Computed values

Calculations on Pr2O2BrCl (P4mm) with hybrid DFT (HSE06) (remark: 4f levels left out) yield a theoretical energy gap of 5.8 eV.